* orthorhombic Tl₂PdBr₃Cl (space group Amm2): r2SCAN+rVV10 electron DOS effective mass 0.91 m_0, conduction-band effective DOS at 300 K 2.2e+19 per cm³, spacing of the two lowest CBs 2.84 eV, hole effective mass 0.54 m_0, hole density-of-states effective mass 0.53 m_0, effective density of states at the valence band edge at 300 K 9.6e+18 per cm³